Within AM05, a neutral P vacancy (site 2 of 7) in GaIn6P7 in R3m (42-atom cell) (remark: doubtful) is found to have a net spin magnetization integrated over the cell of 0.005 μ_B and a maximum local spin moment of 0.001 μ_B.
Within PBE, HfVGe(001) in I4/mmm (slab thickness = 14.4 Å) is found to have a surface energy γ of 1.87 J m-2.